{"formula": "Al2 Ga1 Zn5", "sg": "Pbam, No. 55", "xc": "r²SCAN", "ε2 at 0.5 eV excluding the intraband (Drude) term": 120, "ε2 at 0.75 eV excluding the intraband (Drude) term": 34, "ε2 at 1 eV excluding the intraband (Drude) term": 15, "ε2 at 1.25 eV excluding the intraband (Drude) term": 8.2, "ε2 at 1.5 eV excluding the intraband (Drude) term": 6.4, "ε2 at 2 eV excluding the intraband (Drude) term": 21}
{"formula": "Mg4PtAg3", "sg": "P4/mmm", "xc": "r²SCAN", "average QTAIM atomic volume of Mg [Å3]": 5.9, "average QTAIM atomic volume of Pt [Å3]": 32.9, "average QTAIM atomic volume of Ag [Å3]": 27.3}